Calculated properties

NaScSn2O6 (R3, #146)
functional: TASK
calculated lowest direct bandgap: 3.911 eV

ScMnGe (Pnma)
functional: GGA-PBEsol
density of states within about 0.4 eV of the Fermi energy: 0.812 states/eV per atom
largest local spin magnetic moment μ_spin: 2.491 Bohr magnetons

Li2Ba2AsBi (Pmma, #51)
functional: HSE06
configurational energy (P-6m2 ordering taken as zero): 1.226 meV per atom

N2O (Pnma, #62)
functional: LDA
remark: doubtful
electron effective mass m*: 2.20 m_e